At the r²SCAN + SOC level, V2Ga [No. 63] shows a magnetic anisotropy constant K of 0.080 MJ/m³ and a magnetic anisotropy energy (MAE) of 0.021 meV per magnetic atom. According to r²SCAN+rVV10 shifted to the HSE06 gap, CuZnBr3 [No. 12] has a n at 589 nm along the indicatrix axis 32° from the crystallographic c axis of 1.95, a refractive index at 589 nm in a direction 38° from the a axis of 2.01 and a n (E ∥ b, λ = 589 nm) of 2.02.